Calculated properties

compound & space group & method & result \\
\hline
KIn$_2$CrCl$_6$ & No. 14 & r2SCAN+U+rVV10 & calculated min. direct gap 1.61 eV \\
Ca$_2$Mg$_3$Ag & No. 194 & r2SCAN & volume-specific absorption cross-section σ$_{abs}$/V of a small sphere in H₂O (400–700 nm) 37 μm²/μm³; volume-specific absorption cross-section σ$_{abs}$/V of a small sphere in H₂O (700–1350 nm) 3.0 μm²/μm³ \\
Sr6In2N & Fm-3m & r2SCAN & electric field gradient (EFG) V$_{zz}$ at strontium nuclei -5.39 ×10²¹ V/m²; electric field gradient asymmetry η at the strontium nucleus 0.00; abs(C$_Q$) for Sr 39.8 MHz; Sr NQR frequency ν$_{NQR}$ (highest line) 6.63 MHz; electric field gradient (EFG) V$_{zz}$ at indium nuclei 0.00 ×10²¹ V/m²; electric field gradient (EFG) V$_{zz}$ at nitrogen nuclei 0.00 ×10²¹ V/m² \\
Y$_7$Fe$_2$Se$_2$ & No. 44 & r2SCAN & C$_{11}$ 94.2 GPa; C$_{12}$ 43.0 GPa; C$_{13}$ 38.8 GPa; C$_{22}$ 107 GPa; C$_{23}$ 37.2 GPa; C$_{33}$ 93.3 GPa \\
SrCaTi$_2$N$_4$ & No. 99 & r2SCAN & first-order pressure coefficient of the electronic gap -7.6 meV/GPa; calculated volume deformation potential of the band gap a$_V$ 1.03 eV; calculated direct band gap deformation potential ∂E$_g$,dir/∂ln V 1.03 eV; bulk modulus 136 GPa \\
Y2ZnSe & Cmcm & r2SCAN & bare plasma frequency ω$_{pl}$ 3.16 eV; square root of the mean-square Fermi velocity 3.70 ×10⁵ m/s; bulk resistivity × electron mean free path 20.2 ×10⁻¹⁶ Ω m²; minimum plasma frequency 2.59 eV; plasma frequency along the direction where it is highest 3.48 eV; resistivity–mean free path product along the best axis 18.0 ×10⁻¹⁶ Ω m² \\
La7AsS5 & Cmcm & r2SCAN+rVV10 & electric field gradient (EFG) V$_{zz}$ at arsenic nuclei 6.25 ×10²¹ V/m²; electric field gradient asymmetry η at the arsenic nucleus 0.70; abs(C$_Q$) for As 47.0 MHz; As NQR frequency ν$_{NQR}$ (highest line) 25.4 MHz \\
HfTa4Mn5 & P4/mmm & r2SCAN & first-neighbor distance r(Ta–Mn) 2.60 angstrom; first-neighbor distance r(Hf–Mn) 2.72 angstrom \\
ZrTiZn & P4/nmm & r2SCAN & modulus of elasticity in shear 42.2 GPa; E-modulus 111 GPa; negative ratio of transverse to axial strain 0.32; D$_{calc}$ 6.25 g/cm^3; bulk modulus 104 GPa; universal anisotropy index A^U 0.70 \\
SrCuAlTe3 & P21/m & r2SCAN+rVV10 & average Bader volume of Sr 20.2 Å³; average Bader volume of Cu 14.6 Å³; average Bader volume of Al 7.8 Å³; average Bader volume of Te 40.5 Å³ \\
Tl2PaBr4F2 & C2/m & r2SCAN+rVV10 & volume 28.5 Å^3/atom \\
La$_4$CoBi & No. 15 & r2SCAN & maximum ρλ over the transport axes 60.6 ×10⁻¹⁶ Ω m² \\